Calculations on a film of P2_12_12 Pd7Se4(010) on P2_1/m ZrS3(001) with r2SCAN+rVV10 (remark: this method failed a lab check: work of separation) yield a work of separation of 0.987 J/m².
Calculations on Pm-3m FeRh(111) on P-3m1 Ge2Sb2Te5(0001) with r2SCAN+rVV10 (remark: this method failed a lab check: work of separation) yield a work of separation of 1.89 J/m².